Computed values

Zr2CS MAX phase (P63/mmc); DFT (r2SCAN); highest phonon energy: 71 meV
Sm-Mg-Pd compound SmMgPd (P-62m, no. 189); DFT (r2SCAN); highest phonon energy: 34 meV
Y-Pd-Zn compound YPdZn (P-62m, no. 189); DFT (r2SCAN); highest phonon energy: 22 meV
lithium oxide LiO2 (Immm, no. 71); DFT (r2SCAN); highest phonon energy: 150 meV
La-Au compound LaAu2 (P6/mmm, no. 191); DFT (r2SCAN); highest phonon energy: 19 meV
L21 Pd2HfIn; DFT (r2SCAN); highest phonon energy: 21 meV
HfZr4C5 (I4/mmm); DFT (r2SCAN); highest phonon energy: 84 meV
β-NbH; DFT (r2SCAN); highest phonon energy: 180 meV
antiperovskite Y3SnC; DFT (r2SCAN); highest phonon energy: 63 meV
Si1 Te1 Zr1 (P4/nmm, no. 129); DFT (r2SCAN); highest phonon energy: 42 meV
cuprite Cu2O, holes; PBEsol on HSE06 bands + SOC; highest phonon energy: 83 meV
holmium vanadium boride HoVB4 (Pbam, no. 55); DFT (PBEsol); highest phonon energy: 110 meV
Y-Mg-Rh compound YMgRh (Pnma, no. 62); DFT (r2SCAN); highest phonon energy: 36 meV
Heusler Ni2TiGa; DFT (r2SCAN); highest phonon energy: 34 meV
lanthanum platinum germanide LaPtGe (I41md, no. 109); DFT (r2SCAN); highest phonon energy: 28 meV
Sc-Mg-Rh-Ga compound Sc2MgRh4Ga (P4/mmm, no. 123); DFT (r2SCAN); highest phonon energy: 43 meV
fluorite CaF2, electrons; PBEsol on HSE06 bands; highest phonon energy: 59 meV
Cu2Sb (P4/nmm); PBEsol + SOC; highest phonon energy: 27 meV
Zr-Ir compound Zr5Ir3 (P63/mcm, no. 193); DFT (r2SCAN); highest phonon energy: 35 meV
vanadium gold gallium carbide V4AuGaC2 (P-6m2, no. 187); DFT (r2SCAN); highest phonon energy: 89 meV
calcium palladium fluoride CaPdF4 (I4/mcm, no. 140), electrons; PBEsol on HSE06 bands (remark: The power factor isn't converged with the carriers' mesh of wavevectors; At their thermal speed the carriers would travel less than 0.5 nm between collisions, so transport in bands, which the calculation assumes, doesn't hold); highest phonon energy: 70 meV
LuNiGe2 (Cmcm); DFT (r2SCAN); highest phonon energy: 38 meV
Ti2BN (Cmcm); DFT (r2SCAN); highest phonon energy: 100 meV
La-Ru-Al compound La5Ru3Al2 (I213, no. 199); DFT (r2SCAN); highest phonon energy: 34 meV
breithauptite (NiSb) (P63/mmc); PBEsol + SOC; highest phonon energy: 34 meV
PtSi (I4/mcm); PBEsol + SOC; highest phonon energy: 57 meV
tantalum carbide Ta4C3 (R3m, no. 160); PBEsol + SOC; highest phonon energy: 88 meV
lanthanum nickel carbide LaNiC2 (Amm2, no. 38); DFT (r2SCAN); highest phonon energy: 170 meV
Sc6As5S (C2/m); DFT (r2SCAN); highest phonon energy: 36 meV
1T-ZrS2, electrons; PBEsol on HSE06 bands; highest phonon energy: 43 meV
yttrium ruthenium boride YRu3B2 (P6/mmm, no. 191); DFT (r2SCAN); highest phonon energy: 87 meV
PrMg (Pm-3m); DFT (r2SCAN); highest phonon energy: 26 meV